{"compound": "monoclinic hafnium dioxide", "system": "niobium–vacancy defect pair (Nb_Hf–V_O), 3-coordinate O site, mean O–Hf bond length 2.08 Å, spin-only moments 1 μB (charge -2) and 2 μB (charge -3), charge -2 in a higher-lying local minimum", "method": "HISS", "remark": "a lower electronic state was found; the spin is unsure; the host also self-traps holes; such values missed their lab check", "classical (Franck-Condon) emission energy for radiative hole capture at charge -3 [eV]": 5.22}
{"compound": "InGaZnO4", "space_group": "P2/m", "system": "interstitial N, with its cations ordered, net spin 2 μB at charge +1 and 1 μB at charge 0, in a metastable form at charge +1", "method": "HISS", "remark": "one charge is never the lowest (negative U); such values missed their lab check", "vertical transition energy for radiative electron capture, initial charge state +1 [eV]": 0.07, "vertical excitation energy from the defect level to the CBM, initial charge state 0 [eV]": 3.13, "classical (Franck-Condon) emission energy for radiative hole capture at charge 0 [eV]": 0.91, "vertical optical transition energy for hole ionization at q = +1 [eV]": 3.98}
{"compound": "4H-silicon carbide", "system": "silicon monovacancy (V_Si), at a hexagonal (h) Si lattice site, total spin moment 2 μB in the 0 charge state and 3 μB in the -1 charge state, a metastable rather than ground state in the 0 charge state", "method": "HISS", "remark": "may be a broken-symmetry spin state; such values missed their lab check", "vertical transition energy for radiative electron capture, initial charge state 0 [eV]": 1.70, "vertical excitation energy from the defect level to the CBM, initial charge state -1 [eV]": 2.21, "classical (Franck-Condon) emission energy for radiative hole capture at charge -1 [eV]": 1.47, "vertical optical transition energy for hole ionization at q = 0 [eV]": 1.98}
{"compound": "α-germanium", "system": "hydrogen at an interstitial site (H_i), total spin moment of 1 μB in the 0 charge state and 0 μB in the -1 charge state, with a metastable structure in the 0 charge state", "method": "DD-r²SCAN", "remark": "one charge is never the lowest (negative U); such values missed their lab check", "vertical transition energy for radiative electron capture, initial charge state 0 [eV]": 0.52, "vertical optical transition energy for hole ionization at q = 0 [eV]": 0.19}
{"compound": "diamond cubic silicon", "system": "antimony–chlorine defect pair (Sb_Si–Cl_i), total spin moment of 1 μB in the +1 charge state and 0 μB in the 0 charge state, with a metastable structure in the +1 charge state", "method": "HSE06", "remark": "it has rearranged away from the named sites; one charge is never the lowest (negative U); the pair isn't bound at some charges; such energies were too low in their lab check", "vertical transition energy for radiative electron capture, initial charge state +1 [eV]": 0.54, "vertical excitation energy from the defect level to the CBM, initial charge state 0 [eV]": 0.85, "classical (Franck-Condon) emission energy for radiative hole capture at charge 0 [eV]": 0.29, "vertical optical transition energy for hole ionization at q = +1 [eV]": 0.60}
{"compound": "monoclinic zirconium oxide", "system": "mercury incorporated on the zirconium sublattice (Hg_Zr), spin state with total moment 0 μB for defect charge +2 and 1 μB for defect charge +1", "method": "r2SCAN", "remark": "such energies were too low in their lab check", "vertical transition energy for radiative electron capture, initial charge state +2 [eV]": 3.13}
{"compound": "w-aluminum nitride", "system": "ruthenium incorporated on the aluminum sublattice (Ru_Al), spin state with total moment 1 μB for defect charge +2 and 0 μB for defect charge +1", "method": "HISS", "remark": "such values missed their lab check", "vertical transition energy for radiative electron capture, initial charge state +2 [eV]": 4.85, "vertical excitation energy from the defect level to the CBM, initial charge state +1 [eV]": 6.21, "classical (Franck-Condon) emission energy for radiative hole capture at charge +1 [eV]": 0.41, "vertical optical transition energy for hole ionization at q = +2 [eV]": 1.77}
{"compound": "α-quartz SiO2", "space_group": "P3221", "system": "Pt on Si's site, net spin 2 μB at charge 0 and 1 μB at charge -1", "method": "HISS", "remark": "such values missed their lab check", "vertical transition energy for radiative electron capture, initial charge state 0 [eV]": 4.10, "vertical excitation energy from the defect level to the CBM, initial charge state -1 [eV]": 6.26, "classical (Franck-Condon) emission energy for radiative hole capture at charge -1 [eV]": 2.72, "vertical optical transition energy for hole ionization at q = 0 [eV]": 4.88}
{"compound": "zincblende Si0.5Ge0.5", "system": "carbon at an interstitial site (C_i), ordered alloy, total magnetic moment 0 μB for q = 0 and 1 μB for q = -1", "method": "DD-r²SCAN", "remark": "such values missed their lab check", "vertical transition energy for radiative electron capture, initial charge state 0 [eV]": 0.25, "vertical excitation energy from the defect level to the CBM, initial charge state -1 [eV]": 0.47, "classical (Franck-Condon) emission energy for radiative hole capture at charge -1 [eV]": 0.63, "vertical optical transition energy for hole ionization at q = 0 [eV]": 0.85}
{"compound": "hexagonal gallium(III) nitride", "system": "nitrogen monovacancy (V_N), spin state with total moment 0 μB for defect charge +3 and 1 μB for defect charge +2", "method": "r2SCAN", "remark": "one charge is never the lowest (negative U); one charge would lose its carrier to a band; such energies were too low in their lab check", "vertical transition energy for radiative electron capture, initial charge state +3 [eV]": 1.59, "vertical optical transition energy for hole ionization at q = +3 [eV]": 0.77}
{"compound": "beta-Si3N4", "space_group": "P63/m", "system": "Bi on Si's site, net spin 1 μB at charge 0 and 0 μB at charge -1, in a metastable form at charge 0", "method": "DD-r²SCAN", "remark": "it has rearranged away from the named sites; one charge is never the lowest (negative U); such values missed their lab check", "vertical transition energy for radiative electron capture, initial charge state 0 [eV]": 3.57, "vertical excitation energy from the defect level to the CBM, initial charge state -1 [eV]": 5.53, "classical (Franck-Condon) emission energy for radiative hole capture at charge -1 [eV]": 1.42, "vertical optical transition energy for hole ionization at q = 0 [eV]": 3.38}
{"compound": "beta-Ga2O3", "system": "Tc on Ga's site, on the Ga site with 6 O neighbours at a mean 2.00 Å, net spin 2 μB at charge +2 and 3 μB at charge +1", "method": "DD-r²SCAN", "remark": "such values missed their lab check", "vertical transition energy for radiative electron capture, initial charge state +2 [eV]": 3.24, "vertical excitation energy from the defect level to the CBM, initial charge state +1 [eV]": 5.29}
{"compound": "cubic boron arsenide", "system": "cobalt incorporated on the boron sublattice (Co_B), spin state with total moment 2 μB for defect charge 0 and 3 μB for defect charge -1", "method": "r2SCAN", "remark": "such energies were too low in their lab check", "vertical transition energy for radiative electron capture, initial charge state 0 [eV]": 0.93, "vertical excitation energy from the defect level to the CBM, initial charge state -1 [eV]": 1.07, "classical (Franck-Condon) emission energy for radiative hole capture at charge -1 [eV]": 0.31, "vertical optical transition energy for hole ionization at q = 0 [eV]": 0.45}
{"compound": "molybdenite (molybdenum(IV) sulfide)", "space_group": "P6_3/mmc", "system": "molybdenum monovacancy (V_Mo), spin state with total moment 0 μB for defect charge 0 and 1 μB for defect charge -1", "method": "HISS", "remark": "the spin is unsure; may be a broken-symmetry spin state; such values missed their lab check", "vertical transition energy for radiative electron capture, initial charge state 0 [eV]": 1.07, "vertical excitation energy from the defect level to the CBM, initial charge state -1 [eV]": 1.21, "classical (Franck-Condon) emission energy for radiative hole capture at charge -1 [eV]": 0.11, "vertical optical transition energy for hole ionization at q = 0 [eV]": 0.25}
{"compound": "alpha-Al2O3", "space_group": "R-3c", "system": "Ca on Al's site, net spin 3 μB at charge +2 and 2 μB at charge +1", "method": "HISS", "remark": "the spin is unsure; such values missed their lab check", "vertical transition energy for radiative electron capture, initial charge state +2 [eV]": 6.83, "vertical optical transition energy for hole ionization at q = +2 [eV]": 2.61}
{"compound": "zincblende indium(III) phosphide", "space_group": "F-43m", "system": "indium monovacancy (V_In), total spin moment of 1 μB in the 0 charge state and 2 μB in the -1 charge state, with a metastable structure in the 0 charge state", "method": "HSE06", "remark": "the same atoms are lower as another defect; may be a broken-symmetry spin state; the spin is unsure; such energies were too low in their lab check", "vertical transition energy for radiative electron capture, initial charge state 0 [eV]": 0.64, "vertical optical transition energy for hole ionization at q = 0 [eV]": 0.71}